First-principles data

CH2CCHCH adsorbed on the Ir(111) surface
functional: optB88-vdW//rev-vdW-DF2
remark: the same calculation in rev-vdW-DF2 missed its lab check
formation energy relative to CH4(g) and H2(g): 3.22 eV

Ru monomer on Ru(10-10)
functional: DFT (PBEsol)
remark: functionals disagree on its spin
distance to the closest Ru atom at the energetically most favorable site: 2.49 Å
vertical adatom height in the most favourable adsorption site, referenced to the clean surface's outermost atom: 1.43 Å
Bader partial charge at the energetically preferred site: -0.04 e
adatom local spin magnetic moment, magnitude, by Hirshfeld analysis at the energetically most favourable site: 0.00 μB

Ag2BiO3 in Pnna, relaxed using the r2SCAN functional, a the shortest axis and c the longest
functional: LAK
remark: its Fermi surface is small, so slight doping could change this greatly
average carrier speed at the Fermi level: 3.41 ×10⁵ m/s

gaseous SeOF3, name: trifluorooxoselenium
functional: binary-encounter-Bethe (BEB) theory on Hartree-Fock orbitals with an ωB97M-V threshold
remark: not checked against measurements
total electron-impact ionization cross section Q_ion(200 eV): 6.10 Å²
total electron-impact ionization cross section Q_ion(500 eV): 4.04 Å²
total electron-impact ionization cross section Q_ion(1000 eV): 2.57 Å²

La3InC in Pm-3m, cell and coordinates from the r²SCAN meta-GGA
functional: r²SCAN + Boltzmann transport with a constant mean free path
remark: this method missed its lab check; the bands' parts of the mean Hall coefficient nearly cancel, so unequal scattering could change even its sign
apparent carrier density 1/(e·abs(⟨RH⟩)) at 295 K: 1.09 ×10²² cm⁻³
μH/λ at 295 K (mean free path λ in nm): 1.50 cm²/(V s)

clean surface of InGaZnO4 in the amorphous phase, surface O atom (bonded to Ga and In, and to Si of the adsorbate; 0.1 Å below the adsorbate-free surface's top heavy atom) beside intact adsorbed SiH3(NMe2), surface coverage 0.86 nm⁻²
functional: PBEsol ΔSCF on r²SCAN+rVV10 geometries
remark: its lab check passed, but had no case like this; one small patch, and a learned potential made the glass; at best metastable, as a reacted form is lower
O 1s XPS binding energy referred to the vacuum level of the surface before adsorption and calibrated to a single measured peak: 536.92 eV
binding energy offset of the oxygen 1s photoemission peak from the substrate's own peak: 0.83 eV

4H-SiC in P63mc, Mg_i center
functional: HSE06 hybrid DFT
remark: a further charge may be stable; a lower state may be missing; this method missed its lab check
maximum stable charge state: 2 e
lower end of the stable charge-state range: 0.00 e

Mo(C6H6) adsorbed on O-precovered Mo(110) with 8.0 O atoms per nm², A = 1.12 nm²
functional: r²SCAN+rVV10//rev-vdW-DF2
remark: the same calculation in rev-vdW-DF2 missed its lab check on clean surfaces
formation energy E_f with respect to solid molybdenum and gaseous CH4 and H2: 6.53 eV

silicon (100)-(2×1) surface with one NH2 group and one hydrogen atom per dimer and the groups lined up on one side of the row, band of the Si-H stretch of SiH bonded to three Si (one mode per cell) at the reacting site before the step N-H* + SiMe3(NMe2) → N-SiMe3* + HNMe2, simulation cell of 1.2 nm²
functional: rev-vdW-DF2
remark: not checked against measurements
surface-normal component of the infrared intensity per cell: 21 km/mol

the reaction CH3NC* → CH2NC* + H* on Si-terminated MnP-type RhSi(011) (axes b < a < c)
functional: rev-vdW-DF2
remark: not checked against measurements
reaction energy relative to isolated adsorbed species, without coadsorbate interactions: 0.13 eV

the reaction SiCl2OC(CH3)(CHC(CH3)(O))* → SiClOC(CH3)(CHC(CH3)(O))* + Cl* on Si-terminated PtSi(011) (axes b < a < c)
functional: RPBE//rev-vdW-DF2
remark: the barrier may be far too high, as the path may not begin at the reactant's lowest pose
activation energy from the adsorbed reactant: 0.53 eV

gaseous AlMe(OCH2CF3), name: methyl(2,2,2-trifluoroethoxo)aluminium
functional: ωB97M-V//ωB97X-D3(BJ)
remark: not checked against measurements
adiabatic ionisation energy to the rearranged cation: 5.92 eV

a-InZnO (In:Zn = 1:3), O atom (bonded to 2 In and 2 Zn; 3.42 Å from the defect) at an O vacancy (charge +2; the missing O was bonded to 1 In and 3 Zn; nearest metals In at 2.1 Å, Zn at 2.3 Å, Zn at 2.7 Å, Zn at 3.1 Å and Zn at 3.2 Å)
functional: r2SCAN meta-GGA
remark: not checked against measurements; a learned potential made the glass; without the cell's charged background, about 0.2 eV higher per unit of positive charge; with the core hole its sign may differ
initial-state contribution to the O 1s binding energy shift from the average over O atoms in the defect-free film: 0.27 eV
ΔEB(O 1s, initial state) with respect to the same site in the defect-free cell: 0.10 eV

beta-Si3N4 in P63/m, B on Si's site next to a vacancy of N, charge -1, spin 1/2, on the N site with 3 Si at a mean 1.73 Å, about Cs symmetry, nucleus: Si with 3 N at 1.81 to 1.83 Å, with the most spin, mean of 2 alike
functional: DD-PBE0 on HSE06 geometries
remark: this charge is never the stable one
N↑ − N↓ in the atom's Voronoi cell: 0.302 electrons

single gas-phase pair of neutral Li and Cd atoms, lowest of the calculated electronic states
functional: scalar-relativistic r²SCAN
E(HOMO) at a distance of 0.8 Å: -3.96 eV
E(HOMO) at a distance of 0.9 Å: -3.69 eV
E(HOMO) at a distance of 1 Å: -3.51 eV
E(HOMO) at a distance of 1.1 Å: -3.38 eV
E(HOMO) at a distance of 1.2 Å: -3.26 eV
E(HOMO) at a distance of 1.3 Å: -3.15 eV

fcc Cu Σ3(111)[1-10] symmetric tilt GB (coherent twin) with Co solute, substitutional (Cu replaced), solute loading 1.51 atoms per nm²
functional: r2SCAN meta-GGA
remark: the solute's site lies off the boundary plane
closest Co-Cu approach: 2.53 Å
Bader-analysis charge state of the cobalt solute (negative = electrons gained): 0.19 e
expansion normal to the boundary relative to the clean boundary: 0.00 Å
Co impurity moment: 1.84 μB

gas-phase reaction ZnHF → Zn + HF
functional: ωB97M(2)//PBE0-D3(BJ)
remark: not checked against measurements
one-step enthalpic barrier at 298 K: 285.9 kJ/mol

substrate-free ZrO2 film with a thickness of 8 cation layers, cut parallel to the (110) plane of the polar Pca21 crystal, peroxide-type oxygen adsorption on both sides, 3 O per side per 37 Å² cell, polar c-axis
functional: r²SCAN+rVV10
remark: not checked against measurements
layer-averaged bond length for cation layer 1 (layer 1 outermost, both faces averaged): 2.122 Å
layer-averaged bond length for cation layer 2 (layer 1 outermost, both faces averaged): 2.147 Å
layer-averaged bond length for cation layer 3 (layer 1 outermost, both faces averaged): 2.148 Å
layer-averaged bond length for cation layer 4 (layer 1 outermost, both faces averaged): 2.147 Å

oxygen vacancy in 3:1:1 amorphous In-Ga-Zn oxide (In:Ga:Zn cation ratio), number of atoms: 168, sample index: 6
functional: r2SCAN meta-GGA
remark: a learned potential made the glass; not checked against measurements; the RPA puts such levels lower in energy
(+2/0) charge transition level below the conduction band minimum, between the most stable site of each charge state: -0.42 eV

Ti in P63/mmc, interstitial Co
functional: r2SCAN meta-GGA
Co site moment, m(Co): 0.0 μB
V_rel: 12.6 Å3
d_min(Co-Ti): 2.03 Å

HfO2 in Pca21, H_i–Si_Hf, charge +1, C1 symmetry, local vibrational mode: the 2nd highest of 2, a bend or wag of H across its bond to O
functional: HSE06 at r²SCAN's lattice
harmonic frequency: 1215 cm-1

gas-phase reaction SiH3N(CH3)2 → SiH2N(CH3)2 + H
functional: rev-vdW-DF2//PBE0-D3(BJ)
remark: not checked against measurements
reaction enthalpy at 298 K: 356.8 kJ/mol

gaseous RuBr3⁺, triplet, cation of: ruthenium tribromide
functional: ωB97M-V//ωB97X-D3(BJ)
remark: the singlet is spin-contaminated, so the true gap is probably about twice this; a ground state's spin is unsure
singlet–triplet splitting ΔEST (singlet minus triplet, no ZPE): 0.29 eV

SrTiO3-based perovskite alloy with 1 Sc on the Ti sublattice and 1 F on the O sublattice per 8 formula units, energetically preferred among the configurations studied, no residual stress, space group No. 8 (Cm), a ≤ b ≤ c (pseudocubic), monodomain at 0 K with strain held fixed
functional: DFT (PBEsol)
remark: the same calculation in r2SCAN+rVV10 missed its lab check; a very soft mode makes the permittivity uncertain along one axis; the cell is polar, so this may be a frozen ferroelectric's response; omits the quantum motion that keeps real SrTiO3 non-polar
mean static dielectric constant ε0: 263
static εr (E ∥ a): 358
static relative permittivity along the b axis: 358
static permittivity εc: 73.4